CaMgSn2Sb4 (R-3m); r2SCAN+rVV10; heat of formation: -0.24 eV per atom
BeAlCrSe4 (Imma); GGA-PBEsol; heat of formation: -0.69 eV per atom
ZnGeTe2 (P3m1); r2SCAN+rVV10; heat of formation: -0.24 eV per atom
CaHfNi2Sb2 (I-42d); r²SCAN; heat of formation: -0.77 eV per atom
Ta<sub>3</sub>SbS<sub>6</sub> (P-62m, No. 189); r²SCAN; heat of formation: -1.02 eV per atom
PtPdIr (P4/nmm, No. 129); r2SCAN+rVV10; heat of formation: -0.01 eV per atom
Ga<sub>6</sub>RhCo (Cmmm, No. 65); r²SCAN; heat of formation: -0.31 eV per atom
CuPdDySi<sub>2</sub> (I-4m2, No. 119); r²SCAN; heat of formation: -0.82 eV per atom
BeNi<sub>2</sub>ZrBC (I4mm, No. 107); r²SCAN; heat of formation: -0.41 eV per atom
Ir<sub>4</sub>YCa (F-43m, No. 216); r²SCAN; heat of formation: -0.72 eV per atom
Ag3CuI4 (P-43m); r2SCAN+rVV10; heat of formation: -0.22 eV per atom
Al<sub>3</sub>Cu<sub>2</sub>Pr (P6/mmm, No. 191); r²SCAN; heat of formation: -0.48 eV per atom